- (100)-oriented BaAl4 surface in I4/mmm, 13.6 Å film: PBEsol mean NN distance 2.831 Å, slab thickness between the outermost nuclei 11.51 Å, smallest interatomic separation 2.635 Å